compound  case  functional  remark  result
(110) face of bare niobium  ordered monolayer of the phosphonic acid C18H39O3P (R-PO(OH)2 → RPO3H* + ½ H2, R = octadecyl), 4.34 molecules/nm², 1 per cell  optB88-vdW on rev-vdW-DF2 geometries  this kind of calculation missed its lab check; such changes were mostly too negative; noisy by about 0.05 eV  work function difference (coated minus uncoated) -2.29 eV
isolated Ni adatom on 2 ML of pseudomorphic Ni on Ru(0001)  -  GGA-PBEsol  the same calculation in r2SCAN+rVV10 missed its lab check on metal adatoms; it's partly embedded in the top layer; the added element's arrangement is assumed  E_ads (vs. isolated atom, negative = bound) -4.976 eV
lanthanum interstitial in amorphous Zn2SiO4  charge q = +3, EF − E_VBM = Eg/2, mean of the per-cell minimum-energy sites  PBEsol on r2SCAN geometries  not checked against measurements; a learned potential made the glass  solution energy relative to bulk La -6.83 eV; solution energy (atomic La reference) -11.57 eV
O-site vacancy in amorphous quaternary In–Ga–Zn–O, In:Ga:Zn = 2:1:1  -  HSE06 (relaxed in HSE06)  a learned potential made the glass; not checked against measurements  sample-to-sample σ of the long-range Em referenced to the deepest site, q = +2 0.18 eV
Sn(NMe2)4 adsorbed on hydroxylated monoclinic HfO2(001), with 7.6 bridging OH per nm²  intact molecule, surface coverage 0.95 nm^-2  RPBE-D3//r2SCAN+rVV10  not checked against measurements; at best metastable, as a reacted form is lower in r2SCAN+rVV10  Ead (negative values indicate attraction to the surface) -1.69 eV
CH2CHC adsorbed on Al-terminated D023-ZrAl3(110)  -  r2SCAN+rVV10//rev-vdW-DF2  the same calculation in rev-vdW-DF2 missed its lab check  formation energy relative to CH4(g) and H2(g) 3.66 eV
aqueous complexation reaction [Si(C3H2O4)(OH)4]²⁻ + C3H4O4 = [Si(C3H2O4)2(OH)2]²⁻ + 2 H2O  ligand, in any protonation state: malonate  ωB97M-V/C-PCM//B3LYP-D4 with no outer waters  not checked against measurements, and ωB97M-V/SMD's mean absolute error on binding constants is 9.3 log units  log Keq at 25 °C 7.1
bare Si(100) slab with p(2×2) dimer buckling  surface Si atom (bonded to 3 Si, and to N of the adsorbate; 0.3 Å below the adsorbate-free surface's top heavy atom; one of 2 alike) beside intact adsorbed SiH2(NEt2)2, surface coverage 0.42 nm⁻²  r2SCAN+rVV10  partly dissociated, with a bond stretched by over 18%; at best metastable, as a reacted form is lower  length of the shortest silicon–silicon bond 2.35 angstrom; Si-Si bond length (max) 2.43 angstrom; Si–N(ads) bond length 1.88 angstrom
amorphous In-Zn oxide (In:Zn = 1:1)  O atom (bonded to 2 In and 2 Zn; 2.62 Å from the defect) at an O vacancy with one H 3.4 Å away (charge -1; as H on metal; the missing O was bonded to 3 In and 1 Zn; the metals nearest to the vacant site are Zn at 1.6 Å, In at 1.9 Å, In at 1.9 Å, In at 2.8 Å and In at 3.4 Å)  LAK on r2SCAN geometries  such values missed their lab check; a learned potential made the glass; it may ionize in a larger cell; metals trap two of the electrons, and in HSE06 such forms are almost never as stable as charge +1  ¹⁷O quadrupole coupling constant (C_Q) 1.92 MHz
a rearranged form of bare monoclinic ZrO2(001), after adsorbing 0.9 HF per nm²  1.07 nm² cell  r2SCAN+rVV10  from a provisional projection  bond-averaged F-Zr ICOHP for added F atoms with Zr coordination number 2 -2.93 eV; mean BO(F–Zr) by ICOBI, added F bonded to 2 Zr 0.34
clean NiAl(110) surface  etch step CH3Cl(g) → CH3 (on 1 Al) + Cl (on 1 Al and 2 Ni) (CH3Cl breaking its C-Cl bond), periodic surface cell, 0.92 nm² in area  transition-state theory on r2SCAN+rVV10  not checked against measurements  lg(r/s⁻¹) per free surface site at 25 °C, starting from the gas at a pressure of 1 Torr -3.8; lg(r/s⁻¹) per free surface site at 250 °C, starting from the gas at a pressure of 1 Torr -0.7; lg(r/s⁻¹) per free surface site at 600 °C, starting from the gas at a pressure of 1 Torr 1.2; log10 of the first-order rate constant in s⁻¹ for reaction of the adsorbed reactant at 25 °C 0.9; log10 of the first-order rate constant in s⁻¹ for reaction of the adsorbed reactant at 250 °C 6.1; log10 of the first-order rate constant in s⁻¹ for reaction of the adsorbed reactant at 600 °C 9.0
pristine anatase TiO2(101)  F atom (bonded to C; one of 7 alike) of intact adsorbed octafluorocyclobutane, surface coverage 0.86 nm⁻²  PBEsol ΔSCF on r2SCAN+rVV10 geometries  its lab check passed, but had no case like this  F 1s core ionization energy (relative to the vacuum level of the surface with no adsorbate, calibrated using one experimental peak) 694.12 eV